{"formula": "LuAg3Te3", "sg": "P-31m", "xc": "r2SCAN+rVV10", "average volume per atom [A^3/atom]": 27}